Computed values

Q: What does PBE0 give for Hg8Cd2S5Se5 (P1)?
A: The theoretical largest energy gap near the Fermi level is 0.950 eV and the theoretical gap between the highest occupied and lowest unoccupied levels is 0.950 eV.

Q: What does optB88-vdW give for mitrofanovite Pt3Te4?
A: The density of states within about 0.4 eV of the Fermi energy is 0.344 states/eV per atom.

Q: What does DFT (r2SCAN) give for an atomically thin sheet of MoW4S6Te4 (remark: doubtful)?
A: The EA is 3.57 eV.

Task: estimate the hybrid DFT (HSE06) result for a neutral Te interstitial in MnTe2 (Cmcm) (24-atom cell).
Answer: density of states within about 0.4 eV of the Fermi energy 0.303 states/eV per atom, spin polarization P close to the Fermi level 10.23 %, net spin magnetic moment per cell 0.568 μB and maximum local spin moment 4.258 μB